Computed values

| Compound | Space group | Case | Theory | Remark | Result |
|---|---|---|---|---|---|
| GaP | F-43m | under [111] uniaxial tensile stress | r2SCAN | - | bond distance r_Ga–P (bond with the largest elongation, ε_tensile = 0%) 2.361 Å; bond distance r_Ga–P (bond with the largest elongation, ε_tensile = 1%) 2.375 Å; bond distance r_Ga–P (bond with the largest elongation, ε_tensile = 2.5%) 2.398 Å; bond distance r_Ga–P (bond with the largest elongation, ε_tensile = 5%) 2.442 Å; bond distance r_Ga–P (bond with the largest elongation, ε_tensile = 7.5%) 2.492 Å; bond distance r_Ga–P (bond with the largest elongation, ε_tensile = 10%) 2.551 Å |
| CH3CC* on Al/Ir-terminated IrAl(110) | - | - | rev-vdW-DF2 | - | d_min(C–Ir), adsorbate C to surface Ir 1.91 Å; d_min(C–Al), adsorbate C to surface Al 2.19 Å; d_max(C-C) within the adsorbate 1.51 Å; d_C–H of the adsorbed species 1.10 Å |
| gaseous GeF2Br | - | name: bromodifluorogermyl radical | ωB97M-V//ωB97X-D3(BJ) | not checked against measurements | vertical ionization energy 10.36 eV; adiabatic ionisation potential (AIP) 9.19 eV; vertical electron affinity (VEA) 2.99 eV; adiabatic electron affinity EA_ad 3.85 eV; vertical electron detachment energy of the anion 4.38 eV |
| gas-phase ion-pair formation e⁻ + TiMeF2 → TiF2⁺ + CH3⁻ + e⁻ | - | - | PBE0-D3(BJ)//ωB97X-D3(BJ) | not checked against measurements | thermochemical threshold at 0 K 10.68 eV |
| amorphous InGaZnO4 with a low mass density of 4.75 g cm⁻³ | - | Zn atom (bonded to 4 O at 1.89 to 2.06 Å), undefected host, quenched structure no. 5 | r2SCAN with semicore states | such values missed their lab check; a learned potential made the glass | ⁶⁷Zn quadrupolar coupling constant C_Q 26.5 MHz |
| elementary step Ti(CH3)Cl2* + AlH3Cl* → TiH(CH3)Cl2* + AlH2Cl* on Al-terminated Al3Ti(110) | - | - | optB88-vdW//rev-vdW-DF2 | the same calculation in rev-vdW-DF2 missed its lab check | E_TS − E_IS, with the reactants adsorbed separately as the initial state 0.27 eV |
| SiH3 adsorbed on Cl-terminated Si(100)-(2×1) with one Cl per dimer atom | - | non-dissociative adsorption, θ = 0.85 nm⁻² | RPBE-D3//r2SCAN+rVV10 | not checked against measurements; a self-trapped state could be lower; the gap nearly closes, so it's sensitive to the cell and method; at best metastable, as a reacted form is lower in r2SCAN+rVV10 | adsorption energy (negative if bound) -0.32 eV |
| bare (-111) surface of monoclinic HfO2 | - | surface Hf atom (bonded to 5 O, and to F of the adsorbate; 1.2 Å below the adsorbate-free surface's top heavy atom) beside reacted WF6 (split into F5W (on Hf and O) and F (on Hf)), surface concentration Γ = 0.76 nm⁻² | PBEsol ΔSCF on r2SCAN+rVV10 geometries | its lab check passed, but had no case like this; its calibration, in a metal, may not carry over; other products may be lower; less sure for a transition metal in a compound | Hf 4f7/2 XPS peak position on a binding-energy scale zeroed at the adsorbate-free surface's vacuum level and calibrated with one measured line 21.66 eV |